[OFR2] CrIr3 (Pm-3m, #221), +1.5% uniaxial strain along [111]: calculated electronic band gap = 0.00 eV
[HSE06] BaCaMnCoO5 (I4/mmm, #139), +1% uniaxial strain along [001]: net magnetization = 0.78 μB per atom